Computed values

1. C (Fd-3m), Nb on C's site, net spin 1 μB at charge 0 and 2 μB at charge -1: DFT (r2SCAN) (remark: this method missed its lab check) transition level above valence band (0/-1) 3.08 eV, transition level below conduction band (0/-1) 1.28 eV
2. m-zirconia, Ti–vacancy defect pair (Ti_Zr–Va_O), charge-state-specific ground-state geometry: DD-r²SCAN (remark: not checked against measurements) transition level above valence band (+2/+1) 3.50 eV, pressure coefficient of the transition level's height above the valence band (+2/+1) 13 meV/GPa, pressure coefficient of the transition level's depth below the conduction band (+2/+1) -11 meV/GPa